DFT results

Within DFT (PBE), CePt₃Be₆ in #176 is found to have a net spin moment of 0.00 Bohr magnetons per atom. Within r2SCAN+D4, PtXeF₆ in #2 is found to have a net spin moment of 0.00 Bohr magnetons per atom. Sr2LaVO6 in Cmc21 was studied in r2SCAN meta-GGA, where its net spin moment equals 0.00 Bohr magnetons per atom. MgCN2 in R-3m was studied in DFT (PBE), where its net spin moment equals 0.00 Bohr magnetons per atom. Within r2SCAN meta-GGA, KPt₃Si in #63 is found to have a net spin moment of 0.00 Bohr magnetons per atom. Rh₂TlGa in #194 was studied in r2SCAN meta-GGA, where its net spin moment equals 0.00 Bohr magnetons per atom. CeVB4 in Cmmm was studied in r2SCAN meta-GGA, where its net spin moment equals 0.00 Bohr magnetons per atom. Within HSEsol, Ruddlesden–Popper Cs₂SnI₂Cl₂ in #139 is found to have a net spin moment of 0.00 Bohr magnetons per atom. Na₂MnIn in #216 was studied in r2SCANh, where its net spin moment equals 0.02 Bohr magnetons per atom. LiHgVO4 in P-421m was studied in r2SCAN+rVV10, where its net spin moment equals 0.00 Bohr magnetons per atom. Within r2SCAN+U, CuIn₂TiO₆ in #14 is found to have a net spin moment of 0.00 Bohr magnetons per atom. CsNb₄Br₁₁ in #51 was studied in r2SCAN+rVV10, where its net spin moment equals 0.00 Bohr magnetons per atom. TaIrSb in F-43m was studied in DFT (PBE), where its net spin moment equals 0.00 Bohr magnetons per atom. Li₂BeF₄ in #173 was studied in r2SCAN meta-GGA, where its net spin moment equals 0.00 Bohr magnetons per atom. Within r2SCAN meta-GGA, Ba₂AcBiO₆ in #7 is found to have a net spin moment of 0.00 Bohr magnetons per atom. Within r2SCAN meta-GGA, NiBe₂ in #62 is found to have a net spin moment of 0.00 Bohr magnetons per atom. Within HSEsol, BaMgTe2 in P2/m is found to have a net spin moment of 0.00 Bohr magnetons per atom. Hf₂Co₉Si₈ in #191 was studied in r2SCAN meta-GGA (remark: the magnetic order is undecided), where its net spin moment equals 0.03 Bohr magnetons per atom. BaAuSb in #194 was studied in DFT (PBE), where its net spin moment equals 0.00 Bohr magnetons per atom. Within r2SCAN meta-GGA, Mg₃SbN in #221 is found to have a net spin moment of 0.00 Bohr magnetons per atom. CuFeSe₂ in #33 was studied in r2SCAN+rVV10, where its net spin moment equals 0.00 Bohr magnetons per atom. Within r2SCAN meta-GGA, CaZnSb in #187 is found to have a net spin moment of 0.00 Bohr magnetons per atom. Within DFT (PBE), GdMoN₂S in #63 is found to have a net spin moment of 0.00 Bohr magnetons per atom. TiMn₂Co₄Si in #123 was studied in r2SCAN meta-GGA, where its net spin moment equals 1.25 Bohr magnetons per atom. Within r2SCAN meta-GGA, LiCu₃V₄O₁₂ in #146 is found to have a net spin moment of 0.00 Bohr magnetons per atom. Within DFT (PBE), Li₁₀Be₂O₇ in #1 is found to have a net spin moment of 0.00 Bohr magnetons per atom. LiCaAuGe in #216 was studied in r2SCAN meta-GGA, where its net spin moment equals 0.00 Bohr magnetons per atom. Within HSE06 hybrid DFT, BaCa₃O₄ in #139 is found to have a net spin moment of 0.00 Bohr magnetons per atom. Within r2SCAN meta-GGA, RhTl in #194 is found to have a net spin moment of 0.24 Bohr magnetons per atom. Ta₆Ni₁₆Si₇ G phase was studied in r2SCAN meta-GGA, where its net spin moment equals 0.00 Bohr magnetons per atom. Within r2SCAN meta-GGA, BaB₂O₄ in #148 is found to have a net spin moment of 0.00 Bohr magnetons per atom. Within r2SCAN meta-GGA, Y12Pd2Tl3 in I4/mmm is found to have a net spin moment of 0.00 Bohr magnetons per atom.